At the DFT-PBEsol level, Sc2Ge (space group P63/mmc) shows an elastic constant C33 of 155.8 GPa, an elastic constant C44 of 55.59 GPa, a Poisson's ratio (Hill average) of 0.301, a longitudinal speed of sound in a polycrystal of 5.435 km/s, a transverse speed of sound in a polycrystal of 2.900 km/s and an elastic Debye temperature of 361.6 K. According to DFT-HSE06, tetragonal CdPt5Sb (space group No. 123) (remark: without LO-TO splitting) has a top optical phonon of 209 cm-1. At the RS-DDH level, monoclinic AgCdKSe2 (space group No. 13) shows a calculated band gap of 2.85 eV. At the DFT-r2SCAN level, monoclinic AgBa2Cu3O4 (space group No. 12) (+2% uniaxial deformation along [010]) shows a lattice constant a of 11.50 Å, a lattice constant b of 5.788 Å, a lattice constant c of 5.853 Å, a density of 6.157 g/cm³, a mean distance to the nearest neighbour of 1.992 Å and a shortest distance from Ag to its first shell of neighbours of 2.087 Å. At the M05 level, trigonal Cl2HK3 (space group No. 164) (+0.75% uniaxial deformation along [11-20]) shows a calculated band gap of 5.58 eV. According to DFT-PBEsol, ScAlO3 (space group Pm-3m) has an energy of formation of -2.94 eV/atom. At the DFT (LDA) level, orthorhombic C2GePb3 (space group No. 44) shows an energy of formation of 1.12 eV/atom. At the PET-MAD-S 1.6 (machine-learned potential) level, Pb3MgSe4 (space group R-3m) (remark: without LO-TO splitting) shows a top optical phonon of 242 cm-1.